Computed values

An O atom (neighbours Zn at 1.94 Å (which has 4 O), Zn at 1.96 Å (4 O), Zn at 1.97 Å (4 O), Zn at 2.05 Å (5 O)) in amorphous In-Ga-Zn oxide (In:Ga:Zn = 1:1:4) (defect-free, quenched sample 4, 1 eV broadening, energy scale calibrated to ZnO's measured peak) was studied in r²SCAN with half a core hole (remark: not checked against measurements; a learned potential made the glass), where its absolute height of the 1st of 3 peaks in the oxygen K-edge absorption spectrum equals 1.00 Mb, its absolute height of the 2nd of 3 peaks in the oxygen K-edge absorption spectrum equals 1.04 Mb and its σ_peak (O K-edge XAS, peak 3 of 3) equals 0.57 Mb.
Y,Sc-codoped m-Hf0.5Zr0.5O2 (P21/c), 3.12% Y and 3.12% Sc per cation site, compensating V_O on 1.56% of O sites (stress-free, one quasi-random Hf15Zr15YScO63 cell) was studied in HSE06, where its ⟨ε^S⟩, static relative permittivity equals 17.9, its lowest principal low-frequency permittivity at constant strain, electronic plus ionic equals 15.3, its intermediate principal low-frequency dielectric constant at constant strain, ionic plus electronic equals 18.5 and its highest principal static k value at fixed strain equals 19.8.
Within PBEsol on HSE06 geometries, interstitial H (charge +1; 0.5 Å into the amorphous HfO2 from the interface; nearest its centre are H at 0.0 Å, O at 1.0 Å and O at 2.2 Å) in a stack of a-HfO2 on a-InGaZnO4 (remark: atoms' shifts narrowly missed their lab check; one small model of the interface) is found to have an initial-state O 1s binding energy shift due to the defect, for a single atom 2.9 Å from the defect centre of 0.34 eV, an initial-state Zn 2p binding energy shift due to the defect, for a single atom 3.0 Å from the defect centre of 0.28 eV, an initial-state O 1s binding energy shift due to the defect, for a single atom 3.0 Å from the defect centre of 0.28 eV, an initial-state O 1s binding energy shift due to the defect, for a single atom 3.1 Å from the defect centre of 0.31 eV, an initial-state Zn 2p binding energy shift due to the defect, for a single atom 3.1 Å from the defect centre of 0.23 eV and a defect-induced O 1s core-level binding energy shift (initial-state approximation, single atom at 3.3 Å from the defect centre, lower-valued of 2 groups there) of 0.10 eV.
Within CCSD(T)//ωB97X-D3(BJ), the gas-phase dissociation In(allyl)Me → InMe + allyl (remark: not checked against measurements) is found to have a BDE at 0 K of 0.51 eV.
An O atom (bonded to 3 In and 1 Zn; 3.42 Å from the defect) at an O vacancy (charge 0; the missing O was bonded to 1 Ga and 3 Zn; nearest metals Zn at 1.7 Å, Zn at 1.8 Å, Ga at 1.8 Å, Zn at 2.6 Å and In at 3.4 Å) in glassy InGaZnO4 was studied in HSE06 on r²SCAN geometries (remark: such values missed their lab check; a learned potential made the glass), where its ¹⁷O QCC (C_Q) equals -3.31 MHz.
The reaction HfCl4 → HfCl3* + Cl* at a full inhibitor layer of iodoethane (bound by EtI → C2H5* + I*; 1.7 per nm²) on amorphous HfO2 with 6.7 OH per nm² (1.19 nm² cell) was studied in r²SCAN+rVV10 (remark: one patch of a glass that a learned potential made), where its smaller reactive Hf-O separation at the transition state equals 2.02 angstrom, its longer reacting Hf-O distance at the transition state equals 3.12 angstrom, its smaller reactive Cl-Hf separation at the transition state equals 2.58 angstrom and its longer reacting Cl-Hf distance at the transition state equals 3.38 angstrom.
Within PBE0-D3(BJ)//ωB97X-D3(BJ), the gas-phase dissociative ionization e⁻ + Se(OMe)2 → Se(OMe)⁺ + OCH3 + 2 e⁻ (remark: not checked against measurements) is found to have a 0 K thermochemical threshold energy of 10.96 eV.
the gas-phase dissociative ionization e⁻ + W(CO)4(CNMe) → W(CO)3(CNMe) + CO⁺ + 2 e⁻ (CNMe: methyl isocyanide) was studied in r²SCAN-D4//ωB97X-D3(BJ) (remark: not checked against measurements), where its 0 K thermochemical threshold energy equals 15.92 eV.
an unsupported (10-10) nanosheet of 6 cation layers taken from the wurtzite polymorph of AlN (P6_3mc) (2×1 cell, with 1 H2O taken up on each face per 31 Å² cell) was studied in PBEsol on r²SCAN+rVV10 geometries (remark: not checked against measurements), where its energy relative to bulk wurtzite (P63mc) and isolated H2O at 0 K equals 72.3 meV per cation.
the gas-phase dissociative electron attachment e⁻ + HfS2 → HfS⁻ + S was studied in B2GP-PLYP-D3(BJ)//ωB97X-D3(BJ) (remark: not checked against measurements; spin-contaminated), where its 0 K thermochemical threshold energy equals 3.58 eV.
The reaction SiCl2(g) → SiCl2* (addition to dangling bonds; the Si atom bridges the two sites) at two bonded surface atoms (bare Ge and bare Ge) on H/Si(110) surface, H-covered everywhere but the reaction site (1.25 nm² cell) was studied in rev-vdW-DF2//r²SCAN+rVV10 (remark: not checked against measurements), where its ΔE_rxn from the separated reactants to the product equals -1.43 eV.
The band of the scissor of NH2 bonded to Si (4 modes per cell) at the reacting site after the step N-H* + HfCl4 → N-HfCl3* + HCl on low-cristobalite SiO2(101) (NH2 coverage: 4.9 nm⁻²) (1.6 nm² cell) was studied in r²SCAN+rVV10 (remark: such values missed their lab check in r2SCAN+rVV10; one of several forms of this termination; the product may have lower forms), where its intensity-weighted harmonic frequency ΣI_iω_i/ΣI_i equals 1584 cm⁻¹ and its ω_harm (D in place of H) equals 1177 cm⁻¹.
Within PBE0-D3(BJ)//ωB97X-D3(BJ), gaseous nOctSH (name: 1-octanethiol) is found to have a vertical ionization potential of 8.84 eV and an ionization energy (adiabatic) of 8.35 eV.
the gas-phase reaction WF6 + SiCl(OSiH3)3 → WClF5 + SiF(OSiH3)3 (second reactant: a molecular model of a chloride; surface modeled: silica) was studied in ωB97M-V//ωB97X-D3(BJ), where its Eckart tunneling correction factor for the highest transition state at 100 °C equals 1, its Eckart tunneling correction factor for the highest transition state at 200 °C equals 1, its Eckart tunneling correction factor for the highest transition state at 300 °C equals 1 and its Eckart tunneling correction factor for the highest transition state at 400 °C equals 1.
An O vacancy (charge 0; 3.9 Å into the amorphous SiO2 from the interface; nearest its centre are Si at 1.3 Å, Si at 1.3 Å and O at 2.2 Å) in a stack of SiO2/Si(001) (model 2) was studied in PBEsol on HSE06 geometries (remark: atoms' shifts narrowly missed their lab check; one small model of the interface), where its initial-state O 1s binding energy shift due to the defect, for a single atom 3.8 Å from the defect centre equals -0.02 eV, its defect-induced Si 2p core-level binding energy shift (initial-state approximation, single atom at 3.8 Å from the defect centre, lower-valued of 2 groups there) equals 0.04 eV, its initial-state ΔBE(Si 2p) due to the defect (single atom, higher ΔBE of 2 site types 3.8 Å from defect center) equals 0.15 eV, its mean initial-state Si 2p core-level shift (CLS) in binding energy due to the defect for 3 atoms at 4.0 Å from its centre equals 0.04 eV and its initial-state O 1s binding energy shift due to the defect, for a single atom 4.3 Å from the defect centre equals -0.02 eV.
AlCpCl2 adsorbed on Al-terminated γ-TiAl(110) was studied in optB88-vdW//rev-vdW-DF2 (remark: the same calculation in rev-vdW-DF2 missed its lab check on binding energies), where its ΔG of adsorption at 200 °C and a pressure of 10 Pa, harmonic adsorbate model equals -0.70 eV, its ΔG of adsorption at 300 °C and a pressure of 10 Pa, harmonic adsorbate model equals -0.43 eV and its ΔG of adsorption at 400 °C and a pressure of 10 Pa, harmonic adsorbate model equals -0.16 eV.
a Ti adatom on Cu(100) was studied in transition-state theory on r²SCAN+rVV10 (remark: this method missed its lab check on barriers), where its hopping rate per path in the easiest direction at 25 °C equals 1.3e+06 s⁻¹, its hopping rate per path in the easiest direction at 100 °C equals 2.5e+07 s⁻¹, its hopping rate per path in the easiest direction at 250 °C equals 7.4e+08 s⁻¹ and its hopping rate per path in the easiest direction at 400 °C equals 4.9e+09 s⁻¹.
Within r²SCAN+rVV10, the reaction OH* + phenol → OPh* + H2O on amorphous Al2O3 surface bearing 7.2 OH groups per nm² (1.11 nm² cell) (remark: not checked against measurements; one patch of a glass that a learned potential made; the slab has a lower form) is found to have an energy change of reaction from isolated reactants to adsorbed products of -0.79 eV.
the 8-formula-unit SrTiO3 perovskite supercell with 4 Y substituted for Sr and 4 Al for Ti (one quasi-random cell, stress-free, space group P1, pseudocubic axes a ≤ b ≤ c) was studied in PBEsol (remark: the same calculation in PBEsol on the r2SCAN+rVV10 structure missed its lab check), where its a-axis high-frequency permittivity ε∞ equals 5.14, its ion-clamped dielectric constant along b equals 5.15 and its electronic (ion-clamped) permittivity along c equals 5.07.
Within r²SCAN+rVV10, wurtzite AlN with Mg on 8.33% of the cation sites and Zr on 8.33% of the cation sites (stress-free, one quasi-random Al40Mg4Zr4N48 cell, single domain) is found to have a clamped-ion e33 of -0.45 C/m2, an ionic contribution to the piezoelectric coefficient e33 of 2.37 C/m2 and a clamped-ion elastic stiffness constant c33 of 428 GPa.
Within optB88-vdW, InMe3 adsorbed on bare C54-TiSi2(001) (coverage 0.64 per nm², reacted: split into InC2H6 (on Si and Ti) and CH3 (on Si), 1 In-C bond opened) (remark: not checked against measurements; the thin slab distorts; the surface is metastable, as it has a lower form; other products may be lower) is found to have an E_ads for reactive adsorption from the gas phase (negative if exothermic) of -2.34 eV.
Within r²SCAN with semicore states, a Ga atom (bonded to 5 O at 1.79 to 2.22 Å) in amorphous Ga-Zn oxide (Ga:Zn = 5:1) (defect-free, quenched sample 1) (remark: such values missed their lab check; a learned potential made the glass; the sign means little, as η is near 1) is found to have a ⁷¹Ga quadrupole coupling constant (C_Q) of -25.8 MHz.
Within r²SCAN+rVV10, the ligand transfer F* + SiCl3(CH3) → Cl* + SiFCl2(CH3), which hands Cl to a top Al atom (originally bonded to 6 F) on α-AlF3(01-12) at its sixfold site (1.92 nm² cell) (remark: not checked against measurements) is found to have an adsorption energy E_ads prior to reaction, with negative values for exothermic adsorption of -0.86 eV, an energy of reaction between the separated reactants and the separated products of -0.17 eV, an E(adsorbed products) − E(separated reactants) of -1.46 eV and an E_des of the gaseous product of 1.29 eV.
Within r²SCAN on r²SCAN+rVV10 geometries, a surface Mo atom (bonded to 10 Mo, and to O and N of the adsorbate; 1.1 Å below the adsorbate-free surface's top heavy atom; Mo-Mo 2.63 to 3.20 Å, Mo-adsorbate O 2.02 Å, Mo-adsorbate N 2.14 Å) beside intact adsorbed NO on Mo(110) surface with a 1/2 ML (2×1) oxygen overlayer in threefold sites (coverage 0.89 per nm²) (remark: a bond of the surface opens) is found to have a ground-state Bader charge of Mo of 0.49 e and a Bader charge on Mo in the core-hole state, including the charge of the hole of 0.04 e.